r²SCAN predicts that Sc3NiAl3Sn2 (P-62m) has an imaginary dielectric function ε_2 (interband only) at 3 eV of 18 and an imaginary dielectric function ε_2 (interband only) at 5 eV of 9.5.
r²SCAN predicts that Ag4Zn8In (Pmm2) has an optical dielectric constant (real part, 633 nm) of -15 and an Im(ε) at 633 nm of 19.
r²SCAN gives Sc2Zr3Fe2 (C2/m) an elastic stiffness C46 of 1.5 GPa.
r²SCAN predicts that Ag4Au3In (C2/m) has an E_form of -0.07 eV per atom.